First-principles data

We ran PBEsol on the TiZr3N2(010) surface in Amm2 (7.7 Å slab) (remark: doubtful: it includes the strain energy of another functional's geometry) and found that its surface energy σ is 2.49 J/m2.
We ran PET-OMat-S (machine-learned potential) on the bcc Ta(111) surface (4.7 Å slab) and found that its surface energy σ is 2.68 J/m2. Experiment gives Ta (Im-3m) a mean surface energy of 2.5 J/m² (at the melting point).
When the Al2InP2As(11-20) surface in P3m1 (4.0 Å slab) is calculated with PET-MAD-S 1.6 (machine-learned potential), the surface energy σ is 0.67 J/m2.
When the (10-10) surface of WTeO6 in R-3 (7.3 Å film) is calculated with PBE (remark: doubtful: it includes the strain energy of another functional's geometry), the surface energy σ is 0.69 J/m2.
We ran PBEsol on the YGdN2(110) surface in P4/mmm (9.8 Å slab) and found that its surface energy σ is 1.05 J/m2.
When the (100) surface of C49 TiSi2 in Cmcm (7.1 Å film) is calculated with RPBE (remark: doubtful: it includes the strain energy of another functional's geometry), the surface energy σ is 1.81 J/m2.
When the Cu2Ni(111) surface in Fm-3m (12.7 Å slab) is calculated with WC (remark: doubtful: it includes the strain energy of another functional's geometry), the surface energy σ is 1.20 J/m2.
We ran PET-OMat-S (machine-learned potential) on the Ga5P2As3(11-20) surface in R3m (6.0 Å slab) and found that its surface energy σ is 0.64 J/m2.
When the HfZrO4(100) surface in I-4m2 (4.0 Å slab) is calculated with PBEsol (remark: doubtful: it includes the strain energy of another functional's geometry), the surface energy σ is 0.90 J/m2.
We ran PBEsol on the L12 Pd3Fe(111) surface (6.6 Å slab) and found that its surface energy σ is 1.78 J/m2.
We ran PBE+D3(BJ) on the ZnCd2Se3(100) surface in I-4m2 (8.5 Å slab) (remark: doubtful: it includes the strain energy of another functional's geometry) and found that its surface energy σ is 0.50 J/m2.
When the BiNaS2(11-20) surface in R-3m (6.0 Å slab) is calculated with MACE-MPA-0 (machine-learned potential), the surface energy σ is 0.58 J/m2.
We ran r2SCAN on the Cd4MgSTe4(010) surface in Cm (6.9 Å slab) and found that its surface energy σ is 0.33 J/m2.
We ran PBE on the CoRuV2Si2(100) surface in Pmn21 (3.7 Å slab) and found that its surface energy σ is 2.34 J/m2.
When the SnGeSeTe(11-20) surface in R3m (6.3 Å slab) is calculated with PET-MAD-S 1.6 (machine-learned potential), the surface energy σ is 0.42 J/m2.
When the (010) surface of HfTiNbN3 in Imm2 (4.4 Å film) is calculated with PBE (remark: doubtful: it includes the strain energy of another functional's geometry), the surface energy σ is 1.34 J/m2.